When the polar Pca2₁ phase of HfO2 with 3.12 cat.% Gd and 3.12 cat.% Ta (fully relaxed at zero stress, one Hf30GdTaO64 special quasirandom structure, uniform switching path that exchanges the polar and spacer layers) is calculated with r2SCAN (remark: the same calculation in r2SCAN+rVV10 missed its lab check; another path to the same state is lower; real films switch at far lower fields), the intrinsic coercive field from the path's steepest slope (forward) is 17.4 MV/cm and the intrinsic coercive field from the path's steepest slope (backward) is 15.2 MV/cm. When one added water molecule (whole or as two hydroxyls) in amorphous In-Ga oxide (In:Ga = 1:2) (at a site beside a void where it rests at charge 0 as two hydroxyls, with O bonded to In at 2.20 Å, In at 2.42 Å, In at 2.51 Å, and O bonded to Ga at 1.94 Å, Ga at 2.00 Å, Fermi level at the conduction band minimum, against water vapour) is calculated with HISS (remark: a learned potential made the glass; not checked against measurements, and a related check on crystals missed; without dispersion; one site in one model), the formation energy (charge 0) is -0.09 eV. We ran r2SCAN on Li(i) in ZrN (Fm-3m) and found that its Bader charge of Li is 0.79 e, its magnetic moment of Li is 0.0 μB, its relaxation volume is 7.5 Å³, its shortest Li-N distance is 1.92 Å and its shortest Li-Zr distance is 2.23 Å. We ran r2SCAN + SOC on Al2RhLi (Fm-3m) (remark: not checked against measurements) and found that its Fermi surface area summed over both spins is 36.3 Å⁻², its mean Fermi velocity is 9.15 ×10⁵ m/s and its density of states at the Fermi level is 0.349 states/(eV atom). When the gas-phase ion-pair formation e⁻ + GaCl3(OMe2) → GaCl2(OMe2)⁺ + Cl⁻ + e⁻ is calculated with PBE0-D3(BJ)//ωB97X-D3(BJ) (remark: not checked against measurements), the thermochemical threshold energy at 0 K is 7.44 eV. We ran transition-state theory on rev-vdW-DF2//r2SCAN+rVV10 on the reaction O-H* + SiH3Cl → O-SiH3* + HCl on SiOCH model surface of methylated a-SiO2 (2.8 Si-CH3/nm², 1.4 OH/nm²) (1.45 nm² supercell, gas pressure 10 Pa) (remark: this method missed its lab check on sticking probabilities; one patch of a glass that a learned potential made; the slab may have a lower form) and found that its Arrhenius activation energy of the reaction from the adsorbed state (250 °C) is 1.05 eV, its log10 of the rate constant of the reaction from the adsorbed state in s⁻¹ (250 °C) is 1.3, its log10 of the reverse rate constant in s⁻¹ (250 °C) is 0.7 and its log10 of the reaction probability per collision (250 °C) is -10.9. We ran BEEF-vdW on rev-vdW-DF2 geometries on an ordered monolayer of the phosphonic acid C4H11O3P (R-PO(OH)2 → RPO3H* + ½ H2, R = butyl) on clean Cu(100) (remark: not checked against measurements; a small difference, which magnifies errors) and found that its reaction energy per added molecule (on going from 3.94 to 4.51 per nm², negative if favourable) is -1.6 eV. We ran r2SCAN on r2SCAN+rVV10 geometries on a C atom (in C9H24HfN3; bonded to 3 H and N; one of 3 alike) of the adsorbed product of the step Hf(NEtMe)4 → Hf(NEtMe)3* + NEtMe* on bare wurtzite ZnO(10-10) (coverage 0.75 per nm²) (remark: the product may have lower forms) and found that its Bader charge of C (ground state) is 0.32 e, its Bader charge of C (with the core hole, counting its charge) is -0.81 e, its adsorbate's gain of Bader electrons with the core hole (which overstates the charge transfer) is 0.17 and its range of the initial-state C 1s shifts over the like atoms (highest less lowest) is 0.16 eV. We ran r2SCAN on a Ga atom (bonded to 4 O; 3.91 Å from the defect) at interstitial H (charge +1; as a hydroxyl; nearest metals In at 2.6 Å, Zn at 2.7 Å, Zn at 2.7 Å, Zn at 2.7 Å and Ga at 3.3 Å) in low-density amorphous InGaZnO4 (5.24 g/cm³) (remark: such values missed their lab check; a learned potential made the glass) and found that its quadrupole coupling C_Q of ⁷¹Ga is 13.7 MHz and its field-gradient asymmetry η is 0.79. When perovskite BaTiO3:Ga,F (1 Ga_Ti + 1 F_O per 8 f.u.) (stress-free Cm structure, most stable atomic arrangement found) is calculated with r2SCAN+rVV10 (remark: not checked against measurements), the effective coordination number of Ti is 5.2, the largest displacement of Ti from its ideal site is 0.23 Å, the mean bond length of Ga is 2.010 Å, the shortest bond of Ga is 1.972 Å, the effective coordination number of Ga is 5.8 and the largest displacement of Ga from its ideal site is 0.08 Å. We ran r2SCAN+rVV10 on the reaction Si-N + H2O → Si-OH + H-N of one molecule with one Si-N bond in Si40O40N18C10H14 model of amorphous SiOCN with 11 at.% hydrogen (for a single 1.68 Å bond selected for its low transition-state energy, attacked Si coordinated by 3 O and 1 N, leaving N by 1 H and 2 Si at 118° and 125° to that bond) (remark: the glass is a bond-switching model) and found that its zero-point correction to the energy of the molecule beside the bond before it reacts (relative to the free gas and the empty glass) is 0.12 eV. We ran ωB97M-V/C-PCM//B3LYP-D4 on the aqueous etching reaction in which HF acts with H3PO4 to split the Si–N bond of Si(NH2)3-N(SiH3)2 (a model cluster for Si3N4) (with 3 extra water molecules treated explicitly, 1 mol L⁻¹ preassembled etchant, via an associative pathway) (remark: this method missed its lab check; probably overstates the barrier, as another protonated group would leave first; ωB97M-V's Si-N barriers are far below those from measured etch rates) and found that its Gibbs energy barrier at 25 °C (largest rise from the reactants or any minimum reached first, even off the path) is 120.2 kJ/mol and its log10 of the Eyring rate per bond in s⁻¹ (25 °C, 1 mol/L of preassociated etchant) is -8.3.